At the r2SCAN level, sulfur at the Σ7 (0001) twist grain boundary in hexagonal close-packed ruthenium (area per solute atom of 1.33 nm²) (remark: not checked against measurements) shows an E_seg^FS (substitutional site in bulk Ru → as-cleaved surface site, negative = bound) of -3.13 eV.